DFT results

compound  system  method  remark  adsorption energy of the intact molecule, negative when bound [eV]
bare Cu(111) surface  Si(NCO)4 adsorbed, surface cell area 0.88 nm²  RPBE//r²SCAN+rVV10  not checked against measurements  0.54